| formula | space group | functional | result |
|---|---|---|---|
| CsAt | Pm-3m | r2SCAN+rVV10 shifted to the HSE06 gap | direct absorption edge (α = 10 μm⁻¹) 4.64 eV; α_dir(589 nm) 0.00 per μm; maximum theoretical PV efficiency for a 0.5-micrometer-thick absorber (direct absorption only) 0.0 % |
| Ce2LaLi3S6 | C2/m, no. 12 | r²SCAN | 3p orbital population per S atom (occupied states) 4.8; occupied S 3p band center relative to the valence band maximum -3.24 eV |
| BaCu2Ag | R-3m | r²SCAN | Ba 5d partial density of states at the Fermi level per eV per Ba atom 0.70; Cu 3d partial density of states at the Fermi level per eV per Cu atom 0.084; Ag 4d partial density of states at the Fermi level per eV per Ag atom 0.060 |
| HfInAg3Te4 | P-43m, no. 215 | r2SCAN+rVV10 shifted to the HSE06 gap | long-wavelength limit of the optical refractive index n∞ 2.81; high-frequency dielectric constant 7.88; index of refraction n for 589 nm light 3.36; direct absorption edge (α = 1 μm⁻¹) 2.10 eV; calculated absorption onset energy minus bandgap 0.03 eV; direct absorption edge (α = 10 μm⁻¹) 2.62 eV |